Crystal & Space group & Case & Theory & Computed band gap [eV] & observed \\
\hline
ScNi & Pm-3m & - & r²SCAN & 0.00 & - \\
9R-barium metasilicate & - & -1.5% strain applied along the [1-100] axis & HSE & 5.45 & - \\
Al2 As1 Ga2 P3 & P3m1 & - & HSE & 1.89 & - \\
Hg1 Pb3 Se3 Te1 & R3m & under an applied pressure of 2 GPa & HSE & 0.69 & - \\
C6 Ge1 Si5 & P-4m2 & lattice fixed to that of SnSi5C6 & GGA-PBEsol & 1.27 & - \\
Cs2 S3 Si1 & C2/m & -0.75% strain applied along the [010] axis & AM05 & 2.90 & - \\
As1 Be2 Li2 P1 & P-6m2 & - & N12 & 1.06 & - \\
N1 O1 Sb1 & I2_12_12_1 & - & HSE & 2.47 & - \\
Al1 As3 Ga3 P1 & R3m & - & HSE & 1.84 & - \\
CdO (cadmium oxide) & R3m & under uniaxial strain of +2% in the [0001] direction, other dimensions fixed & B3LYP+SOC & 1.33 & unstrained CdO (Fm-3m): optical gap 2.1 eV (mostly optical gaps, may exceed electronic gap) \\
TiRuRhIn & F-43m & - & r2SCAN-L & 0.00 & - \\
SrCO3 (strontium carbonate) & R3m & - & HSE & 6.27 & - \\
cubic perovskite cesium calcium bromide & Pm-3m & under uniaxial strain of +1% in the [001] direction, other dimensions fixed & r2SCAN+D3(BJ) & 5.22 & - \\
Co3 Ru1 Sc2 & R-3m & - & vdW-DF & 0.00 & - \\
Bi1 Li2 Sb1 Se4 & P2/m & - & HSE & 1.27 & - \\
Al3 As1 B1 P3 & Pmm2 & -0.75% biaxial strain parallel to (001) & HSE & 1.37 & - \\